{"formula": "monoclinic Hg₄SSe₂Te", "sg": "P2/m, monoclinic", "xc": "PBEsol", "remark": "doubtful", "density of states within about 0.2 eV of the Fermi level [states/eV per atom]": 0.501}